According to r2SCAN, an O atom (bonded to 1 In and 2 Ga; 3.42 Å from the defect) at interstitial H (charge -1; as a hydroxyl; nearest metals Zn at 2.6 Å, Zn at 2.7 Å, Zn at 2.8 Å, In at 2.9 Å and In at 3.3 Å) in amorphous InGaZnO4 (cooled at 270 K/ps) (remark: not checked against measurements; a learned potential made the glass; metals trap two of the electrons, and in HSE06 such forms are almost never as stable as charge +1; includes a lasting rearrangement of the glass; without the cell's charged background, about 0.2 eV higher per unit of positive charge; with the core hole its sign may differ) has an initial-state oxygen 1s core-electron binding energy minus its mean value in the film without defects of -0.27 eV and an O 1s binding energy shift without final-state effects, relative to the same atom in the absence of the defect of -0.07 eV.